Simulation summary

r²SCAN+U run on Rb2MnV2O7 (P42/mnm) finished: volume = 18.2 Å³/atom
r2SCAN run on Sr2MnRhO6 (P21/c) finished: volume = 11.5 Å³/atom
r2SCAN run on SrAlO(BO3) (Pnma) finished: volume = 11.0 Å³/atom
r2SCAN run on ZnSn2Sb2 (P-3m1) finished: volume = 27.0 Å³/atom
PBE run on ScNiP (P63/mmc) finished: volume = 14.9 Å³/atom
r2SCAN run on cerium dodecaboride (Fm-3m) finished: volume = 8.2 Å³/atom
r²SCAN+U run on Fe3CrO6 (R32) finished: volume = 10.1 Å³/atom
r²SCAN+rVV10 run on LiTlO2 (I41/amd) finished: volume = 11.8 Å³/atom